Computed values

r2SCAN on r2SCAN+rVV10 geometries predicts that a C atom (bonded to 3 H and Si; one of 3 alike) of intact adsorbed SiMe3F on pristine NiAl(110) (θ = 1.08 nm⁻²) (remark: the hole is probably overscreened in this small cell) has a Bader atomic charge q(C) in the core-hole final state, hole charge counted of -1.47 e and a Bader electrons gained by the adsorbate upon core-hole creation (overestimates the charge transfer) of 0.29.
LAK with a full core hole on r2SCAN geometries predicts that an O atom (neighbours Ga at 1.89 Å (which has 4 O), In at 2.07 Å (4 O), In at 2.30 Å (6 O); 2.07 Å from the defect) at an O vacancy (charge +2; the missing O was bonded to 4 In; nearest metals In at 2.1 Å, In at 2.2 Å, In at 2.6 Å, In at 2.9 Å and In at 3.5 Å) in amorphous indium gallium zinc oxide with an atomic ratio of In:Ga:Zn = 2:1:1 (convolved with a 1 eV broadening function, energies calibrated on the observed peak of ZnO) (remark: not checked against measurements; a learned potential made the glass) has an oxygen K-edge photoabsorption cross section at peak 1 of 3 of 1.07 Mb, an oxygen K-edge photoabsorption cross section at peak 2 of 3 of 0.63 Mb and an O K-edge absorption cross section at the 3rd of 3 peaks of 0.66 Mb.